Simulation summary

Task: estimate the r2SCAN meta-GGA result for VAlB₃ (vanadium aluminum boride) [Cmcm].
Answer: calculated energy gap 0.0 eV